Computed values

amorphous In-Ga oxide (In:Ga = 1:1), O vacancy holding two H (charge +1; as H2; the missing O was bonded to 1 In and 2 Ga; nearest metals Ga at 1.8 Å, In at 2.1 Å, Ga at 3.0 Å, Ga at 3.0 Å and Ga at 3.2 Å); HSE06 on r2SCAN geometries (remark: not checked against measurements; a learned potential made the glass; it may ionize in a larger cell; this form is never the stable one in HSE06); In, Ga and H hyperfine-induced ESR width (SD of the full spectrum about its centre): 154.1 mT; rms width of the whole ESR spectrum from In, Ga and H hyperfine coupling with the dominant nucleus omitted: 79.2 mT; participation ratio P of the spin distribution (~180-atom cell, whole cell = 1): 0.039
MoO2F adsorbed on Mo(321); rev-vdW-DF2 (remark: this method missed its lab check on binding energies); Gibbs adsorption energy within the harmonic approximation at 200 °C and 10 Pa: -4.74 eV; Gibbs adsorption energy within the harmonic approximation at 300 °C and 10 Pa: -4.44 eV; Gibbs adsorption energy within the harmonic approximation at 400 °C and 10 Pa: -4.15 eV
amorphous SiO2 with 4.1 OH/nm², reaction O-H* + Ru(tmm)(CO)3 → O-Ru(CO)3(tmm·H)* (Ru(tmm)(CO)3 = tricarbonyl(trimethylenemethane)ruthenium) at a full inhibitor layer of butylphosphonic acid (bound by BuPO3H2 + OH* → PC4H10O3* + H2O; 3.4 per nm²), 1.45 nm² cell; ωB97M-V//r2SCAN+rVV10 (remark: not checked against measurements; a structure isn't fully relaxed; from a constrained structure, not a true saddle; one patch of a glass that a learned potential made; the slab has a lower form); apparent activation energy relative to the separated reactants: 2.66 eV; activation barrier relative to the adsorbed state: 3.50 eV; TS energy on the inhibited surface relative to that on the uninhibited surface, each at its best site: 2.53 eV
Al(100) surface carrying 9.4 adsorbed fluorine atoms per nm², with no termination before adsorption, reaction F(g) → F(surface), 1.27 nm² cell; RPBE//r2SCAN+rVV10 (remark: r2SCAN+rVV10 missed its lab check; a rebuilt layer, which a real surface needn't reach); mean energy change of the reaction on going from zero to this coverage: -5.19 eV
Si(111), with one H on each top Si atom, etch step (*Si)SiF3 + F2(g) → *SiF + SiF4(g) (F2 breaking the last Si-Si back bond), 1.15 nm² cell; r2SCAN+rVV10; product-state length of the new Si-F bond: 1.62 Å
amorphous InGaZnO4 of low density (5.24 g/cm³), Zn atom (bonded to 4 O at 1.90 to 2.01 Å), defect-free, quenched sample 3; r2SCAN (remark: such values missed their lab check; a learned potential made the glass); ⁶⁷Zn NMR quadrupolar coupling parameter C_Q: -14.9 MHz; EFG asymmetry parameter η: 0.30
amorphous Ta2O5 with 4.7 OH/nm², HfCl4 adsorbed on a full inhibitor layer of butanethiol (bound by BuSH + OH* → C4H9S* + H2O; 3.1 per nm²), less one molecule per cell,, 1.27 nm² cell; ωB97M-V//r2SCAN+rVV10 (remark: not checked against measurements; includes a rearrangement of the surface; one patch of a glass that a learned potential made; the slab has a lower form); adsorption energy of the intact molecule, negative when bound: -1.93 eV
gas-phase dissociation mmp → CH3OCH2C(CH3)2 + O, parent molecule: 1-methoxy-2-methyl-2-propoxyl radical; CCSD(T)//ωB97X-D3(BJ) (remark: not checked against measurements); bond strength (BDE, 0 K): 3.94 eV
uncovered (110) face of tungsten, O atom (in C6H15O3Si; bonded to C and Si) of reacted Si(OEt)4 (split into C6H15O3Si (on W) and C2H5O (on W)), coverage 0.88 per nm²; r2SCAN ΔSCF on r2SCAN+rVV10 geometries (remark: not checked against measurements; other products may be lower); core-level O 1s binding-energy shift (relative to O bonded to C and Si in gaseous Si(OEt)4, after adding the adsorbate-free surface's work function): -0.75 eV; initial-state part of the O 1s shift (relative to O bonded to C and Si in gaseous Si(OEt)4, after adding the adsorbate-free surface's work function): 1.39 eV; final-state (screening) part of the O 1s shift (relative to O bonded to C and Si in gaseous Si(OEt)4, after adding the adsorbate-free surface's work function): -2.14 eV
L12 Al3Sc(111) / 7 atomic planes of N-terminated rock-salt TiN(111) / L12 Al3Sc(111) junction, listed from the bottom up, matched at 1:4:1 surface cells, strained by up to 2.3%, close-packed rows parallel, the two leads aligned; r2SCAN + Landauer transport (remark: this method missed its lab check on sharp joins of pure metals; an idealized interface); area-specific resistance: 4.82 fΩ m²; R̄: 72.2 %; Landauer G/A: 0.1499 ×10¹⁵ S/m²
gas-phase formation of RuHF4 and AlH2F from RuF5 and AlH3 via ligand exchange; CCSD(T)//ωB97X-D3(BJ) (remark: not checked against measurements); heat of reaction ΔH at 298 K: -291.1 kJ mol⁻¹
In-Ga-Zn oxide (amorphous, 5:1:6 metal atomic ratio), O atom (bonded to 1 In and 3 Zn; 3.30 Å from the defect) at an O vacancy (charge +2; the missing O was bonded to 1 In, 1 Ga and 2 Zn; nearest metals Zn at 2.0 Å, Ga at 2.1 Å, In at 2.3 Å, Zn at 2.8 Å and Zn at 3.0 Å); r2SCAN (remark: not checked against measurements; a learned potential made the glass; without the cell's charged background, about 0.2 eV higher per unit of positive charge; with the core hole its sign may differ); initial-state oxygen 1s core-electron binding energy minus its mean value in the film without defects: 0.31 eV; initial-state O 1s core-level shift (CLS) from the same atom's binding energy in the pristine structure: 0.47 eV
gas-phase complex formed between MoOCl4 and N2H4 prior to the addition step that gives Mo(NH2NH)(OH)Cl4, singlet; ωB97X-D3(BJ); entropy with respect to the infinitely separated reactants (298 K, 1 bar): -152.6 J/(mol K); net Hirshfeld charge on the first reactant moiety: -0.14 e
A-lanthanum oxide, interstitial nitrogen (N_i); r2SCAN with HSE06 band edges (remark: a lower state may be missing); ZPL energy for electron capture by the 0 charge state: 2.82 eV; relaxation energy for electron capture in charge state 0: 1.21 eV; average phonon energy for electron capture in charge state 0: 82 meV; classical barrier height Eb for radiationless electron capture at defect charge 0: 0.54 eV; photoluminescence linewidth at room temperature for recombination of a conduction-band electron with the defect in charge state 0: 0.77 eV
intermediate in the aqueous cleavage of the B-O bond of [B(OH)2F-OSiH3]⁻ (a cluster model of borosilicate glass) by H3PO4, 3 further explicit waters, etchant at 1 mol/L, dissociative path; at this point: with the bond broken and nothing in its place; B3LYP-D4/C-PCM; B–O_LG distance (LG: leaving group): 5.689 Å
Ru2Al3 in I4/mmm, #139, V_Ru–N complex; PBEsol on rescaled r2SCAN geometries (remark: not checked against measurements); log₁₀ cv for 50% N trapping at 100 °C (cv in vacancies per host atom): -14.3; log₁₀ cv for 50% N trapping at 400 °C (cv in vacancies per host atom): -8.1; log₁₀ cv for 50% N trapping at 800 °C (cv in vacancies per host atom): -5.2